Computed values

formula; symmetry; case; functional; mean outward shift of the defect site's first shell of neighbours [Å]; largest shift of a host atom [Å]
RuRh3; I4/mmm; neutral Rh-on-Ru antisite, 32-atom cell; DFT (r2SCAN); 0.012; 0.014